Ag2AuTaTe4 in P-42m; DFT-HSE06; computed minimum direct band gap: 2.14 eV
PbPtS in P213; DFT-r2SCAN; ΔE vs. competing phases: 54 meV atom⁻¹
Mg11HgAs8 in I41; r2SCAN+rVV10; shear modulus: 24 GPa; elastic modulus: 63 GPa
MgIn3SnP5 in C2221; r2SCAN+rVV10; volume per atom: 25 Å³/atom
NaAgIn2Se4 in P2/m; r2SCAN's bands fitted to HSE06's (with spin-orbit coupling); E_g of the adopted band structure in HSE06 with spin-orbit interaction: 0.54 eV
MgHgSb4 in F222; r2SCAN+rVV10; density: 6.30 g/cm^3; cohesive energy: 2.35 eV atom⁻¹
MoTc4Si3 in C2/m; DFT-r2SCAN; E_f: -0.4 eV atom⁻¹
CsHg2Cl5 in P21/m; r2SCAN+rVV10; E_f: -1.3 eV atom⁻¹
Li5Ge3Sb in Amm2, wavelength: 633, thickness: 10; PBEsol, from the optical spectrum; Drude plasma frequency: 5.79 eV
Li2VO3 in C2/m; harmonic phonons (r2SCAN+U, with PBEsol+U's Born charges); lowest q = 0 optical phonon wavenumber at the r2SCAN+U level (negative for an unstable mode): 170 1/cm; highest zone-centre mode frequency from r²SCAN+U, neglecting LO–TO splitting: 666 1/cm; r2SCAN+U frequency of the lowest cell-doubling zone-boundary phonon (imaginary modes listed as negative): 96 1/cm; r2SCAN+U most negative phonon frequency (0 if no imaginary modes): 0 1/cm; maximum phonon frequency (r2SCAN+U): 789 1/cm; average phonon frequency (r2SCAN+U): 393 1/cm
CaZnO2 in Cmc21; DFT-r2SCAN; net spin moment: 0.0 Bohr magnetons per atom
CsSrSbO3 in P213, temperature: 300; Boltzmann equation in r2SCAN; average lattice thermal conductivity at 300 K (r2SCAN): 0.50 W/(m K); smallest principal value of the lattice thermal conductivity tensor at 300 K from the Boltzmann transport equation with r²SCAN: 0.50 W/(m K); lattice thermal conductivity anisotropy ratio κ_max/κ_min at 300 K (BTE, r2SCAN): 1.00; mean fractional phonon linewidth at T = 300 K from r²SCAN Boltzmann transport calculations: 6.85 %; Wigner coherence term as a fraction of the total lattice thermal conductivity at 300 K (r2SCAN, Boltzmann transport): 41.17 %
SrAcGaTiO6 in F-43m, gap: own, wavelength: 266, thickness: 500; DFT-r2SCAN; computed Kane parameter E_p for the transition across the lowest direct bandgap: 0.00 eV
orthorhombic SrPbO3; r2SCAN, of the electrons alone, at long wavelengths; birefringence Δn: 0.033; real part of the refractive index: 2.398
InSiSe3 in R-3; rev-vdW-DF2; E_f: -0.5 eV atom⁻¹
Ac4IrCSeI in P3m1, wavelength: 633, thickness: 10; DFT-r2SCAN; CIELAB yellow-blue coordinate b*: 0.0; CIELAB chroma: 2; solar absorptivity of a planar surface: 65 %; daylight transmittance at a film thickness of 10 nm: 49 %; hyperbolic bandwidth: 0.00 eV; reflectance contrast between polarisations at 633 nm: 1 points
Ta2WMo3 in P4mm; DFT-r2SCAN; net spin moment: 0.0 Bohr magnetons per atom
Ca2CuN2 in I4/mmm, double counting: following, bands: r2scan, kelvin: 600; r2SCAN+DMFT at 600 K (remark: with mostly assumed scattering); paramagnetic-state electron thermal conductivity at 600 K from dynamical mean-field theory: 14.3 W/(m K)
CaEuCdSb2 in Cmc21; r2SCAN+rVV10; density: 5.95 g/cm^3; ΔE vs. competing phases: 14 meV atom⁻¹; cohesive energy: 3.27 eV atom⁻¹
Na2BaO in I4/mmm; DFT-r2SCAN; net spin moment: 0.0 Bohr magnetons per atom
Fe9Ga2Ge3Te8 in P-6m2; DFT-r2SCAN; shear modulus: 15 GPa; elastic modulus: 38 GPa
MgIn2P4 in I-42d, temperature: 300, grain: 20; Boltzmann equation in r2SCAN+rVV10; r2SCAN BTE lattice thermal conductivity at 300 K, averaged over x, y and z: 6.42 W/(m K); smallest principal value of the lattice thermal conductivity tensor at 300 K from the Boltzmann transport equation with r²SCAN: 6.19 W/(m K); lattice thermal conductivity anisotropy ratio κ_max/κ_min at 300 K (BTE, r2SCAN): 1.11; mean fractional phonon linewidth at T = 300 K from r²SCAN Boltzmann transport calculations: 1.21 %; Wigner coherence term as a fraction of the total lattice thermal conductivity at 300 K (r2SCAN, Boltzmann transport): 2.34 %; average κ_lat (r2SCAN+vdW, 300 K, grain size 20 nm): 1.33 W/(m K)
Na2Zn9Al8 in P63/mmc; DFT-r2SCAN; density: 4.50 g/cm^3; ΔE vs. competing phases: 48 meV atom⁻¹; cohesive energy: 2.33 eV atom⁻¹; total DOS at the Fermi energy: 0.28 per eV per atom
LaCuAs in P63/mmc; r2SCAN+rVV10; E_f: -1.1 eV atom⁻¹
Zr(TeO3)2 in P21/c; DFT-r2SCAN; electronic contribution to the dielectric constant from r2SCAN: 3.82
MgZnSc3SbS8 in Pmm2; G0W0@r2SCAN, with spin-orbit coupling where it matters, averaged at 300 K, over all directions; average effective mass of holes in one-shot GW: 0.95 m_e
PbZrTiSnO6 in R3m; DFT-HSE06; computed minimum direct band gap: 3.26 eV
La2Ti4O11 in P63/m; DFT-r2SCAN; net spin moment: 0.0 Bohr magnetons per atom
Sm4Ti3O12 in R-3; DFT-r2SCAN; volume per atom: 12 Å³/atom
BiIn3Te4 in I4/mmm, (1 0 0) face; r2SCAN+rVV10; surface formation energy: 0.4 J/m^2
Lu3Ga2Al3O12 garnet; r2SCANh (remark: without LO-TO splitting); highest phonon wavenumber at q = 0 (without LO–TO splitting): 868 1/cm
WN in Pm-3m, (110) surface; DFT-r2SCAN; surface formation energy: 2.5 J/m^2